DFT results

| Formula | Case | Theory | Remark | Common logarithm of the forward reaction rate coefficient (per second, from the adsorbed state) at 250 °C |
|---|---|---|---|---|
| Si(100)-(2×1), with one H on each dimer atom | reaction SnCl4 → SnCl3* + Cl*, 1.18 nm² cell, gas at 10 Pa | transition-state theory on rev-vdW-DF2//r2SCAN+rVV10 | this method missed its lab check on sticking probabilities; an approximate top, which may be no true saddle; with estimated vibrations | 2.1 |